antipolar orthorhombic (Pbca) HfO2 with Ba on 6.25% of the cation sites and compensating vacancies on 3.12% of the O sites, clamped to the polar phase's (111) plane at 0% biaxial strain, in its own lowest orientation, one quasi-random Hf30Ba2O62 cell | r2SCAN+rVV10 | mean Bader charge on Ba atoms: 1.53 e | mean Bader charge on Hf atoms: 2.72 e | mean Bader charge on O atoms: -1.36 e
Ba/Mo co-doped orthorhombic Pbcn HfO₂ with 3.12% Ba and 3.12% Mo on the cation sites, σ = 0, single SQS configuration, Hf₃₀BaMoO₆₄ | r2SCAN+rVV10 | mean Bader charge on Ba atoms: 1.56 e | mean Bader charge on Hf atoms: 2.73 e | mean Bader charge on Mo atoms: 2.89 e | mean Bader charge on O atoms: -1.35 e